Compound & Symmetry & Case & Method & Surface energy [J/m2] \\
\hline
SnPb2SeTe2 & Imm2 & (100) facet, 6.7 Å film & r²SCAN & 0.5 \\